With r2SCAN with HSE06 band edges, we obtain for the $\mathrm{H_{i}}$ defect in C3 N6 Y2 (#12) (under the most favorable growth conditions for the defect) an E$_{form}$ (E$_{F}$ at midgap) of 1.12 eV.